{"compound": "Sr3CoRuO6", "space_group": "C2/c", "method": "HSE06 hybrid DFT", "calculated minimum direct band gap [eV]": 2.22}
{"compound": "TiFe3", "space_group": "Cmcm", "method": "r2SCAN meta-GGA", "magnetic moment per atom [μB per atom]": 1.38}
{"compound": "monoclinic Y6CTe3Se2", "space_group": "C2/m, #12", "method": "r²SCAN+rVV10", "shear modulus [GPa]": 46.8, "Young's modulus E [GPa]": 117, "Poisson's ratio σ": 0.25, "crystal density [g cm⁻³]": 6.01, "bulk modulus (K) [GPa]": 76.7, "universal anisotropy": 0.71}
{"compound": "rhombohedral RbCr(CO3)2", "space_group": "R-3, #148", "method": "HSE06 hybrid DFT", "calculated minimum direct band gap [eV]": 4.77}
{"compound": "monoclinic Sr2BiAlO6", "space_group": "P2_1/c, #14", "method": "r²SCAN shifted to the HSE06 gap", "calculated E_onset − E_g [eV]": 0.50, "direct absorption edge (α = 10 μm⁻¹) [eV]": 3.06, "absorption coefficient at 589 nm from direct transitions [per μm]": 0.00, "limiting efficiency of a 0.5-micrometre-thick solar cell based on the direct absorption spectrum [%]": 5.2}
{"compound": "orthorhombic SrSnOTe", "space_group": "Pnma, #62", "method": "r²SCAN+rVV10", "E_form [eV per atom]": -1.74}
{"compound": "trigonal InAlVF6", "space_group": "P312, #149", "method": "HSE06 hybrid DFT", "calculated minimum direct band gap [eV]": 3.30}
{"compound": "monoclinic TlIF4", "space_group": "C2/c, #15", "method": "r²SCAN shifted to the HSE06 gap", "direct absorption edge (α = 1 μm⁻¹) [eV]": 4.41, "calculated E_onset − E_g [eV]": 0.14, "direct absorption edge (α = 10 μm⁻¹) [eV]": 5.29, "absorption coefficient at 589 nm from direct transitions [per μm]": 0.00, "limiting efficiency of a 0.5-micrometre-thick solar cell based on the direct absorption spectrum [%]": 0.0}
{"compound": "Nd5Cu5O13", "space_group": "P2/m", "method": "r2SCAN meta-GGA", "bulk modulus (K) [GPa]": 161}
{"compound": "orthorhombic Y2OTe2", "space_group": "Ibam, #72", "method": "r²SCAN+rVV10", "conduction-band density-of-states effective mass [mₑ]": 0.43, "effective density of states for electrons at T = 300 K [cm⁻³]": 7.1e+18, "E_CB2 − E_CB1 [eV]": 1.71, "hole effective mass [mₑ]": 0.37, "m*_DOS,h [mₑ]": 0.38, "effective DOS N_v (T = 300 K) [cm⁻³]": 5.9e+18}
{"compound": "orthorhombic ZnSn2O5", "space_group": "Cmcm, #63", "method": "r2SCAN meta-GGA", "B/G ratio": 2.75, "longitudinal sound velocity [km/s]": 6.25, "transverse speed of sound [km/s]": 3.09, "mean sound velocity v_m [km/s]": 3.47, "T_D [K]": 439, "minimum lattice thermal conductivity [W m-1 K-1]": 1.2}
{"compound": "orthorhombic Ta2Mo", "space_group": "Cmcm, #63", "method": "r2SCAN meta-GGA", "main component V_zz of the EFG tensor at Mo [×10²¹ V/m²]": 0.30, "(V_xx − V_yy)/V_zz at the Mo site": 0.86, "magnitude of C_Q(Mo) [MHz]": 0.159, "highest nuclear quadrupole resonance frequency of molybdenum [MHz]": 0.043}
{"compound": "trigonal V2W3Mo4", "space_group": "P-3m1, #164", "method": "r2SCAN meta-GGA", "shear modulus [GPa]": 121, "Young's modulus E [GPa]": 317, "Poisson's ratio σ": 0.31, "crystal density [g cm⁻³]": 12.6, "bulk modulus (K) [GPa]": 273, "universal anisotropy": 0.26}
{"compound": "Mg2PdZn3", "space_group": "R-3m", "method": "r2SCAN meta-GGA", "reflectance at a wavelength of 450 nm [%]": 58, "reflectance at a wavelength of 550 nm [%]": 68, "reflectance at a wavelength of 633 nm [%]": 69, "reflectance at a wavelength of 650 nm [%]": 69}
{"compound": "monoclinic CsTcHCl6", "space_group": "Cm, #8", "method": "r²SCAN+rVV10", "average Bader volume per Cs atom [Å³]": 37.0, "average Bader volume per Tc atom [Å³]": 12.4, "average Bader volume per H atom [Å³]": 2.5, "average Bader volume per Cl atom [Å³]": 30.1}
{"compound": "orthorhombic Mg14CoZn", "space_group": "Amm2, #38", "method": "r2SCAN meta-GGA", "Co local moment [Bohr magnetons]": 1.81}
{"compound": "K2CuVSe4", "space_group": "Fddd", "method": "r²SCAN+rVV10", "conduction-band density-of-states effective mass [mₑ]": 4.0, "effective density of states for electrons at T = 300 K [cm⁻³]": 2e+20, "E_CB2 − E_CB1 [eV]": 0.00, "hole effective mass [mₑ]": 1.5, "m*_DOS,h [mₑ]": 3.4, "effective DOS N_v (T = 300 K) [cm⁻³]": 1.6e+20}
{"compound": "orthorhombic SrPd5P3", "space_group": "Cmcm, #63", "method": "r2SCAN meta-GGA", "mean Bader charge on strontium atoms [e]": 1.47, "mean Bader charge on palladium atoms [e]": -0.13, "mean Bader charge on phosphorus atoms [e]": -0.28}
{"compound": "trigonal NaCoGaF6", "space_group": "P-31c, #163", "method": "r²SCAN+U", "main component V_zz of the EFG tensor at F [×10²¹ V/m²]": -7.66, "(V_xx − V_yy)/V_zz at the F site": 0.91}
{"compound": "tetragonal CsRbMgF4", "space_group": "I4mm, #107", "method": "HSE06 hybrid DFT", "calculated band gap [eV]": 8.23}
{"compound": "triclinic Rb2PaNp3O12", "space_group": "P-1, #2", "method": "r²SCAN+U", "average Bader volume per Rb atom [Å³]": 31.1, "average Bader volume per Pa atom [Å³]": 16.1, "average Bader volume per Np atom [Å³]": 14.7, "average Bader volume per O atom [Å³]": 17.5}
{"compound": "Ta2NiIr", "space_group": "P4/mmm", "method": "r2SCAN meta-GGA", "ε_2^inter(3 eV)": 17, "ε_2^inter(5 eV)": 12}
{"compound": "monoclinic PdAu3Zn2", "space_group": "C2/m, #12", "method": "r2SCAN meta-GGA", "main component V_zz of the EFG tensor at Pd [×10²¹ V/m²]": 3.98, "(V_xx − V_yy)/V_zz at the Pd site": 0.67, "magnitude of C_Q(Pd) [MHz]": 63.5, "highest nuclear quadrupole resonance frequency of palladium [MHz]": 17.7}
{"compound": "hexagonal Sc2ZnC", "space_group": "P6_3/mmc, #194", "method": "r2SCAN meta-GGA", "unscreened free-electron (Drude) plasma energy [eV]": 3.14, "minimum Drude plasma frequency over polarization directions [eV]": 1.15, "ħω of the lowest plasmon [eV]": 12.28, "fraction of incident sunlight absorbed by an opaque specimen [%]": 48, "light transmittance τ_v of a 10 nm layer [%]": 34, "width of the hyperbolic region [eV]": 0.01}
{"compound": "monoclinic Tl2Np2O7", "space_group": "C2/m, #12", "method": "r²SCAN+U", "average Bader volume per Tl atom [Å³]": 28.9, "average Bader volume per Np atom [Å³]": 14.7, "average Bader volume per O atom [Å³]": 15.4}
{"compound": "BaV4O9", "space_group": "P2/c", "method": "r²SCAN+U", "magnetic moment per atom [μB per atom]": 0.00}
{"compound": "tetragonal Y3Ru2Au", "space_group": "P4/mmm, #123", "method": "r2SCAN meta-GGA", "CIELAB lightness": 75, "CIELAB a* (+ red, − green)": -1, "CIELAB b*": 5, "C*_ab": 5}
{"compound": "orthorhombic PdPtZn", "space_group": "Cmmm, #65", "method": "r2SCAN meta-GGA", "ρλ along the worst axis [×10⁻¹⁶ Ω m²]": 10.3}
{"compound": "Sc2BiS", "space_group": "R-3m", "method": "r2SCAN meta-GGA", "CIELAB lightness": 74, "CIELAB a* (+ red, − green)": -1, "CIELAB b*": 1, "C*_ab": 2}
{"compound": "Tb3CuAl3Ge2", "space_group": "P-62m", "method": "r2SCAN meta-GGA", "E_form [eV per atom]": -0.74}
{"compound": "rhombohedral Na2LiBiBr6", "space_group": "R3, #146", "method": "HSE06 hybrid DFT", "calculated band gap [eV]": 4.28}
{"compound": "monoclinic BaSi2TeO8", "space_group": "C2/m, #12", "method": "r2SCAN meta-GGA", "conduction-band density-of-states effective mass [mₑ]": 0.99, "effective density of states for electrons at T = 300 K [cm⁻³]": 2.5e+19, "E_CB2 − E_CB1 [eV]": 3.07, "hole effective mass [mₑ]": 2.6, "m*_DOS,h [mₑ]": 4.1, "effective DOS N_v (T = 300 K) [cm⁻³]": 2.1e+20}